Task: estimate the DFT (PBEsol) result for monoclinic Nb1 P2 Ta1 (Pc) (ε_biax = +1.5% in the (001) plane).
Answer: maximum distance from P to its first-shell neighbors 2.548 Å and out-of-plane strain normal to (001) -1.407 %

Task: estimate the DFT (PBEsol) result for trigonal Mg3 O8 Zn5 (P3m1) (P3m1 ordered phase, 38% dissimilar pairs).
Answer: unit-cell parameter a 3.255 Å, unit-cell parameter c 20.61 Å, ρ_calc 4.634 g/cc and mean nearest-neighbor separation 1.971 Å

Task: estimate the PET-OMAD-S (machine-learned potential) result for tetragonal Cu1 K1 N2 Ti1 (P-4m2) (biaxially strained by +1% in the (001) plane, cell otherwise fixed) (remark: without LO-TO splitting).
Answer: maximum zone-center phonon frequency (no LO-TO splitting) 531 cm^-1

Task: estimate the DFT (PBE) result for HfGeSi2O8 (I-4m2).
Answer: harmonic mean of the directional hole effective masses 2.113 m_e

Task: estimate the PET-MAD-S 1.6 (machine-learned potential) result for trigonal B1 Ga3 Sb4 (P3m1).
Answer: ΔE_f 0.03 eV per atom

Task: estimate the DFT (PBEsol) result for monoclinic Mo3 W2 (C2/m) (-0.75% [100] uniaxial strain).
Answer: electronic DOS in a window of about ±0.2 eV centered on the Fermi energy 0.544 states/eV per atom, energy relative to the unstrained structure 1.160 meV/atom and σ (uniaxial, tension positive) -3.038 GPa

Task: estimate the DFT (PBE) result for monoclinic Co1 Cu1 Ni2 (P2/m).
Answer: electronic DOS in a window of about ±0.2 eV centered on the Fermi energy 1.285 states/eV per atom, Fermi velocity averaged over the Fermi surface 2.415 10⁵ m/s, DOS spin polarization near E_F -71.82 % and largest single-site spin moment (m_max) 1.673 μ_B

Q: What does RPBE give for tetragonal Cu1 Rh4 Ta2 Ti3 (P4mm)?
A: The electronic DOS in a window of about ±0.2 eV centered on the Fermi energy is 1.035 states/eV per atom.

Q: What does r2SCAN+D3(BJ) give for tetragonal C2 Mo1 Ta1 (P4/mmm)?
A: The ΔE_f is -0.32 eV per atom.

Task: estimate the DFT (PBEsol) result for rutile-type MnF2 (in the unit cell of FeF2).
Answer: theoretical VBM–CBM gap 2.00 eV
In the lab, unstrained MnF2 (rutile, P42/mnm) shows a band gap of 9.0 eV.

Q: What does DFT (r2SCAN) give for rhombohedral Cu1 Ge3 S1 Se3 (R3m) (remark: doubtful: it includes the strain energy of another functional's geometry)?
A: The ΔE_f is -0.13 eV per atom.

Q: What does SevenNet-l3i5+D3(BJ) (machine-learned potential) give for rhombohedral Li2 Nb1 O6 Ta1 (R3) (ε_biax = +1% in the (0001) plane)?
A: The average volume per atom is 10.8 Å3/atom.

Q: What does GFN1-xTB (tight binding) give for monoclinic Al1 Ga3 In4 N8 (Pm) (ε_biax = +1% in the (001) plane)?
A: The average volume per atom is 15.0 Å3/atom.

Task: estimate the PBE+D3(BJ) result for monoclinic Hf1 Pt1 Se4 (P2/m) (ε_biax = -2% in the (100) plane).
Answer: unit-cell parameter a 6.000 Å, b 3.666 Å, unit-cell parameter c 5.977 Å, ρ_calc 8.716 g/cc, mean nearest-neighbor separation 2.570 Å and d_min(Hf–first shell) 2.639 Å

Q: What does SevenNet-0 (machine-learned potential) give for cubic Ge1 Ta1 (Fm-3m)?
A: The ΔE_f is -0.14 eV per atom.

Q: What does DFT (r2SCAN) give for Heusler MnNi2Sb (Fm-3m)?
A: The electronic DOS in a window of about ±0.2 eV centered on the Fermi energy is 0.492 states/eV per atom, the Fermi velocity averaged over the Fermi surface is 4.883 10⁵ m/s, the DOS spin polarization near E_F is -14.70 %, the modulus of rigidity (Hill average) is 29.22 GPa, the VRH Young's modulus is 82.27 GPa and the elastic constant C11 is 154.1 GPa.